Computed values

According to HSE06 ΔSCF on r²SCAN+rVV10 geometries, an F atom (bonded to Cl) of intact adsorbed ClF3 on clean monoclinic HfO₂(1̄11) surface (areal coverage of 0.76 per square nanometer) (remark: not checked against measurements; at best metastable, as a reacted form is lower; less sure, as electrons probably drifted into a level that the hole pulls down) has a F 1s XPS peak shift on the binding-energy scale (zero at F bonded to Cl in gas-phase ClF₃, with its heavy neighbor 1.61 Å away) of -5.34 eV.

At the PBEsol ΔSCF on r²SCAN+rVV10 geometries level, an F atom (in C2F2; bonded to C; F-C 1.34 Å) of reacted hexafluorobutadiene (split into C2F3 (on N and Si), C2F2 (on N and Si) and F (on Si)) on pristine β-Si₃N₄(0001) (areal coverage of 0.67 per square nanometer) (remark: not checked against measurements; the surface is metastable, as it has a lower form; other products may be lower) shows a F 1s BE shift from gas-phase C₄F₆ F bonded to C with a 1.31 Å F–C bond of -2.31 eV.